GaAl₄As₅ (space group I4̄m2)
functional: PET-OMAD-S (machine-learned potential)
bulk modulus: 67 GPa

Ni₁₀HgAu (space group C2/m)
functional: r²SCAN
remark: doubtful
atomic volume: 11.9 Å³/atom

Ag₃Cu₇ (space group P4mm)
functional: DFT-LDA
remark: doubtful: it includes the strain energy of another functional's geometry
formation energy from the elements: 0.07 eV atom⁻¹

Cs₄HgP₂ (112̄0) (space group R3̄m), 15.3 Å thick film
functional: HSE
electron affinity: 1.59 eV

Y5ZrSb6 (space group C2/m)
functional: PET-MAD-S 1.6 (machine-learned potential)
formation energy from the elements: -1.28 eV atom⁻¹

LiAgGa₂S₄ (space group I4̄)
functional: r²SCAN
calculated maximum gap around the Fermi energy: 2.535 eV
calculated energy gap between occupied and unoccupied states: 2.535 eV

FePt (100) (space group C2/m), 4.3 Å thick film
functional: GGA-PBEsol
γ_surf: 2.00 J m-2

VMoMnFeAl (space group R3m), In at the Al position, substitution level 1/7
functional: HISS
density of states N(E) averaged over approximately EF ± 0.4 eV: 0.374 states/eV per atom

GdCuGe (space group P63/mmc)
functional: GGA-PBEsol
formation energy from the elements: -0.72 eV atom⁻¹

Sc₅PdGa₄ (space group P4/mmm), neutral Ga vacancy (8-fold site), pure-element reservoirs, 40-atom supercell
functional: r²SCAN
ΔEf: 1.23 eV

InGaP₂ (010) (space group Cm), 10.0 Å thick film
functional: mTASK
ionisation energy: 5.40 eV

AlB₂PAs₂ (space group Imm2)
functional: r²SCAN
length of lattice vector a: 3.519 angstrom
lattice constant b: 10.56 angstrom
lattice constant c: 5.097 angstrom
ρ_calc: 4.022 g cm⁻³
mean distance to the closest neighbouring atom: 2.077 angstrom
smallest interatomic separation: 1.984 angstrom

TiCo₂Al₂ (space group R3m)
functional: EAM (force field)
remark: doubtful: it relaxed to a cell whose proportions differ from the given one's by over 8%
atomic volume: 14.6 Å³/atom

Ga₃AlAs₃Sb (space group Cm)
functional: r²SCAN
calculated Eg: 0.28 eV

LaFe (space group P6₃/mmc), neutral Fe vacancy (site 1 of 2), cell size N_atoms = 32
functional: r²SCAN
density of states N(E) averaged over approximately EF ± 0.4 eV: 0.947 states/eV per atom
degree of spin polarisation around EF: -17.57 %
total spin magnetic moment of the cell: 19.64 μ_B
maximum local spin moment: 2.136 μ_B

Ca₃Cu₂Zn₂Sb₄ (space group P3̄m1), neutral Cu vacancy, pure-element reservoirs, 44-atom supercell
functional: GGA-PBEsol
ΔEf: 0.20 eV

Cs2HgTe2 (space group Ibam)
functional: MACE-MPA-0+D3(BJ) (machine-learned potential)
atomic volume: 45.4 Å³/atom

GaF₃, (101̄0)-oriented film, thickness ≈ 7 Å, Br substituted for the outermost F
functional: TPSS
calculated Eg: 3.84 eV

D022 TiAl₃
functional: MS1
density of states N(E) averaged over approximately EF ± 0.4 eV: 0.432 states/eV per atom

Fe₇Ir (space group P4/mmm)
functional: GGA-PBEsol
density of states N(E) averaged over approximately EF ± 0.4 eV: 0.889 states/eV per atom
degree of spin polarisation around EF: 19.65 %
maximum local spin moment: 2.521 μ_B

Cu₃FeSe₄ (space group P4̄3m), neutral Fe vacancy, cell size N_atoms = 32
functional: r²SCAN
density of states N(E) averaged over approximately EF ± 0.4 eV: 0.588 states/eV per atom
degree of spin polarisation around EF: 33.37 %
total spin magnetic moment of the cell: 10.12 μ_B
maximum local spin moment: 3.143 μ_B

Fr₂NaAgS₂ (space group C2/m)
functional: GGA-PBEsol
hole effective mass (harmonic mean over directions): 1.119 m0
alloy formation enthalpy from the Cmcm parent compounds FrAgS and FrNaS: -11.89 meV per atom

Cu3Sn (space group P63/mmc), Sb substituting for Cu, 1 in 18
functional: r²SCAN
density of states N(E) averaged over approximately EF ± 0.4 eV: 0.271 states/eV per atom

YScInAl (space group P4mm), neutral Y antisite on the In site, cell size N_atoms = 32
functional: r²SCAN
density of states N(E) averaged over approximately EF ± 0.4 eV: 0.676 states/eV per atom

La4Ir8Si3Ge5 (space group C2)
functional: r²SCAN
atomic volume: 18.3 Å³/atom

Ta₆AlGe (space group Pm3̄), neutral Al antisite on the Ge site, pure-element reservoirs, 32-atom supercell
functional: r²SCAN+SOC
remark: doubtful: it includes the strain energy of another functional's geometry
ΔEf: 0.25 eV

SrCaRu₂Ge₂ (space group P4mm), neutral native Ru interstitial, cell size N_atoms = 24
functional: r²SCAN
displacement d_max of the most displaced host atom: 0.334 angstrom

Ga8N3P3Sb2 (space group Pm), neutral Ga-on-Sb antisite (site 1 of 2), 32-atom cell
functional: DFT-LDA
calculated energy gap between occupied and unoccupied states: 0.000 eV

Fr2CuF5 (space group P4/mmm)
functional: GGA-PBEsol
density of states N(E) averaged over approximately EF ± 0.4 eV: 0.288 states/eV per atom
degree of spin polarisation around EF: 65.16 %
maximum local spin moment: 0.648 μ_B

Pd₄Pt₅ (space group I4/mmm)
functional: PET-OMat-S (machine-learned potential)
G_VRH: 42.67 GPa
VRH Young's modulus: 119.8 GPa
elastic constant C11: 283.8 GPa
elastic constant C12: 146.1 GPa
elastic constant C13: 193.0 GPa
elastic constant C33: 237.3 GPa

Ir₃S₈ (space group R3̄), N at the S position (3-fold site), substitution level 1/24
functional: r²SCAN
density of states N(E) averaged over approximately EF ± 0.4 eV: 0.208 states/eV per atom

Rb₂NiSb₂ (100) (space group Cmcm), 14.7 Å thick film
functional: r²SCAN+rVV10
calculated Eg: 0.19 eV